[vdW-DF3-opt2] WMoS4 [P-6m2], +1.5% biaxial strain in the (0001) plane: total energy per atom referenced to zero strain = 6.574 meV per atom, mean biaxial stress (tension positive) = 4.062 GPa